Calculated properties

According to DFT (PBEsol), orthorhombic Ti3Bi2Sb (Cmcm) has an average volume per atom of 20.9 Å^3/atom.